We ran r²SCAN on ThMgCo4 (space group F-43m) and found that its formation energy is 0.00 eV per atom.
When Fr2CdSnPo4 (space group Fddd) is calculated with r2SCAN+rVV10, the formation energy is -0.62 eV per atom.